Calculated properties

Ti$_2$NbMo$_5$ [#139] by LDA (remark: doubtful: it includes the strain energy of another functional's geometry) -> mixing enthalpy with respect to Im$\bar{3}$m Ti$_3$Mo$_5$ and Im$\bar{3}$m Nb$_3$Mo$_5$ -4.980 meV per atom
Sc3NiC4 [Immm], (100) surface, 6.8 Å film by HSE (remark: doubtful: it includes the strain energy of another functional's geometry) -> surface energy 2.14 J m⁻²
Ca$_5$LaN$_4$ [#12] by LDA -> E$_f$ -1.09 eV/atom
CuI$_2$O$_6$ [#11], neutral vacant copper site, supercell of 36 atoms by r2SCAN+rVV10 -> net μ$_{spin}$ per cell 1 μ_B, maximum site-projected spin moment 0.783 μ_B
La2Ir4InAs3 [P-4m2], Si substituting for As (8-fold site), 1 in 12 by r2SCAN+SOC (remark: doubtful: it includes the strain energy of another functional's geometry) -> energy of substitution -0.21 eV
Sc$_6$Zn$_5$Sn, slab model of the (010) surface, parent-cubic {110} orientation, with a thickness of about 7 Å by HSE -> work function 3.92 eV
CrPd$_3$Pt [#8] by GGA-PBEsol -> magnetic moment 0.55 μB per atom
Mg$_3$Y$_3$IrAgCu [#143], neutral vacant magnesium site, vs. pure elements, 27 atoms/cell by vdW-DF-C09 (remark: doubtful: it includes the strain energy of another functional's geometry) -> energy of formation 1.81 eV
InTe [C2/m], neutral In vacancy (site 1 of 3), 36-atom cell by r2SCAN+D3(BJ) -> avg. 1NN radial relaxation around the defect (+ outward, − inward) 0.124 angstrom, maximum host-atom displacement 0.479 angstrom
Pd$_3$Au$_{12}$In [#123], neutral vacant palladium site (site 1 of 2), supercell of 32 atoms by r²SCAN -> mean density of states in a window of roughly ±0.4 eV centred on E$_F$ 0.293 states/eV per atom
Na$_4$GaI$_5$ [#12], (100) facet, 13.1 Å slab by HSE -> electron affinity χ 1.97 eV
La$_2$Ni$_4$GeSi$_3$ [#115], neutral antisite germanium on the silicon sublattice (4-fold site), supercell of 30 atoms by HSE -> mean density of states in a window of roughly ±0.4 eV centred on E$_F$ 0.458 states/eV per atom
GeTiTe$_3$, phosphorus at the tellurium position in a sheet, 1 in every 24 substituted by r²SCAN (remark: doubtful: the cells may be in different spin or electronic states, so their differences needn't come from the stated change) -> work function 4.58 eV
Ti$_5$Pt$_3$Ni$_2$Ge$_5$ [#5], neutral vacant titanium site (site 2 of 3), vs. pure elements, 30 atoms/cell by PET-OMat-S (machine-learned potential) -> energy of formation 3.69 eV
Li$_2$H$_6$S$_3$O [#8] by rev-vdW-DF2 -> atomic volume 13.7 Å³/atom
MnRu5Al4 [P4/mmm] by GGA-PBEsol -> atomic volume 13.1 Å³/atom
LaSc$_3$Zn$_4$ [#123], magnesium at the scandium position (site 2 of 3), 1 in every 12 substituted by r²SCAN -> energy of substitution 0.26 eV
Sc$_3$Zn$_4$Al$_2$ [#12], (110) facet, 7.7 Å slab by TM -> mean density of states in a window of roughly ±0.2 eV centred on E$_F$ 0.819 states/eV per atom
La$_2$Pd$_3$Ga$_4$Sn [#115], neutral hydrogen interstitial, supercell of 30 atoms by r²SCAN -> maximum host-atom displacement 0.213 angstrom
LiRhS$_2$ [#164] by HSE -> Voigt–Reuss–Hill shear modulus 42.37 GPa, polycrystalline Young's modulus (Hill) 107.6 GPa, elastic modulus C$_{11}$ 186.8 GPa, elastic modulus C$_{12}$ 60.23 GPa, elastic modulus C$_{13}$ 40.28 GPa, elastic modulus C$_{33}$ 92.54 GPa
LaScP [#139], (100) facet, 8.3 Å slab by HISS+SOC -> mean density of states in a window of roughly ±0.2 eV centred on E$_F$ 0.746 states/eV per atom
ReGaSi [#129], (110) facet, 9.0 Å slab by mTASK -> work function 3.86 eV
Sr$_4$NiS$_6$ [#167] by HSE -> D$_{calc}$ 3.823 g/cc, mean nearest-neighbour (NN) spacing 2.579 angstrom, a-axis lattice constant 11.33 angstrom, lattice parameter c 14.09 angstrom, mean bond length at the Sr site for 6-fold coordination 2.997 angstrom
Ba$_2$HfSe$_4$ [#11], neutral lithium interstitial, vs. pure elements, 28 atoms/cell by r²SCAN -> energy of formation -0.23 eV